## orthorhombic Ca3Ni4Si4(100) slab [Immm], nonmagnetic calculation
GGA-PBEsol results
surface energy: 1.30 J/m2

## Li3CuO3 [P42/mnm], (101) surface
r2SCAN+U results
surface energy: 0.72 J/m2

## Fe4Ge [I4/m], (110) surface
r²SCAN results
surface energy: 1.79 J/m2

## NiPdSi2 [Pmc21], (120) surface, no spin
r2SCAN+rVV10 results
surface energy: 1.81 J/m2

## monoclinic Mg3Ir2P2(31-1) slab [C2/m]
r²SCAN results
surface energy: 0.72 J/m2

## Hf8C4N3 [C2/m], (20-1) surface
r²SCAN results
surface energy: 1.89 J/m2

## Hg2BeTe3 [Cc], (010) surface
r²SCAN results
surface energy: 0.21 J/m2

## triclinic scandium pyrogermanate(01-2) slab [P-1]
r²SCAN results
surface energy: 0.74 J/m2

## rhombohedral gallium(II) sulfide(11-20) slab [R3m]
r2SCAN+D4 results
surface energy: 0.96 J/m2

## cubic ZrTiW4(331) slab [F-43m]
r²SCAN results
surface energy: 3.25 J/m2

## hexagonal Ba3Ga2Al3(0001) slab [P6_3/mmc]
r²SCAN results
surface energy: 0.43 J/m2

## antiperovskite Ce3AlN [Pm-3m], (221) surface
r²SCAN results
surface energy: 1.21 J/m2

## orthorhombic Cd2ZnSe2S(132) slab [Imm2]
r²SCAN results
surface energy: 0.39 J/m2

## Nb5GeB2 [I4/mcm], (102) surface
r²SCAN results
surface energy: 2.67 J/m2

## Na2Sr2Ag15 [R-3m], (12-32) surface
r²SCAN results
surface energy: 0.76 J/m2

## CaAl4 [I4/mmm], (103) surface
r²SCAN results
surface energy: 0.82 J/m2